First-principles data

Calculations on Ag2Au3Ba3 [Cmcm, No. 63] with DFT (LDA) yield a density of states within about 0.4 eV of the Fermi level of 0.452 states/eV per atom.
With AM05, we obtain for IrV3Zr2 [R-3m, No. 166] a density of states within about 0.4 eV of the Fermi level of 0.895 states/eV per atom.